Compound	Space group	Method	Free path beyond which half of the heat is carried at 300 K by the Boltzmann equation in r2SCAN+U [nm]	Share of the heat-carrying phonons' scattering that is by four-phonon collisions at 300 K by the Boltzmann equation in r2SCAN+U [%]	Share of the lattice thermal conductivity in r2SCAN+U at 300 K that is left in grains of 50 nm [%]
BaW2O6	C2/m	r²SCAN+U	12.9	7.7	72.7